Computed values

[DFT (r2SCAN)] amorphous InGaZnO4, O atom (bonded to 1 Ga and 2 Zn; to 1 In, 1 Ga and 2 Zn without the defect; 2.76 Å from the defect) at interstitial H (charge -1; as a hydroxyl; nearest metals Zn at 2.3 Å, Ga at 2.5 Å, Zn at 2.8 Å, Ga at 2.9 Å and Ga at 3.2 Å) (remark: such values missed their lab check; a learned potential made the glass; it may ionize in a larger cell; metals trap two of the electrons, and in HSE06 such forms are almost never as stable as charge +1; includes a lasting rearrangement of the glass; the sign means little, as η is near 1): ¹⁷O NMR quadrupolar coupling parameter C_Q = 5.60 MHz, quadrupolar asymmetry parameter ηQ = 0.96